{"formula": "MnFeCo2Ni4 intermetallic", "sg": "Pmm2, orthorhombic", "xc": "r²SCAN", "average DOS within approximately ±0.2 eV of the Fermi level [states/eV per atom]": 0.589, "spin polarisation near the Fermi level [%]": -50.69, "maximum local spin moment [Bohr magnetons]": 3.616}
{"formula": "Lu2SnSe", "sg": "R-3m", "xc": "HISS", "second-order elastic constant C13 [GPa]": 42.05, "second-order elastic constant C33 [GPa]": 109.3, "second-order elastic constant C44 [GPa]": 52.99, "VRH Poisson's ratio": 0.247, "longitudinal sound velocity vl (polycrystalline) [km/s]": 3.526, "transverse sound velocity vt of the polycrystalline aggregate [km/s]": 2.045}
{"formula": "ordered Ga0.875Al0.125P0.5As0.5", "sg": "R3m, rhombohedral", "xc": "GGA-PBEsol", "ΔEf [eV per atom]": -0.37}
{"formula": "KIBr2", "sg": "R-3m, rhombohedral", "xc": "PBEsol+D3", "average volume per atom [Å3/atom]": 44.5}
{"formula": "HfFeNi6 intermetallic", "sg": "P4/mmm, tetragonal", "case": "uniaxial [001] strain of +2%, laterally clamped", "xc": "r²SCAN", "total magnetic moment per atom [μB/atom]": 0.66}
{"formula": "LuInO3", "sg": "Cmc21", "xc": "r²SCAN+D3(BJ)", "conduction-band effective mass [m₀]": 0.32}
{"formula": "InSeS", "sg": "C2/m", "xc": "PET-MAD-S 1.6+D3(BJ) (machine-learned potential)", "bulk modulus B0 [GPa]": 46}
{"formula": "CaPdNi intermetallic", "sg": "Imma, orthorhombic", "xc": "GGA-PBEsol", "minimum optical phonon frequency ω_min at the Γ point (imaginary modes negative) [cm^-1]": 96.14}